When a (10-11) slab of hexagonal La2O3 (11.8 Å thick film) is calculated with r²SCAN (remark: doubtful: it includes the strain energy of another functional's geometry), the surface formation energy is 1.34 J m⁻².
We ran LDA on a (110) slab of bcc In (15.7 Å thick film) and found that its surface formation energy is 0.52 J m⁻². When In (I4/mmm) is measured, the mean surface energy is 0.63 J/m² (generally measured just below melting point).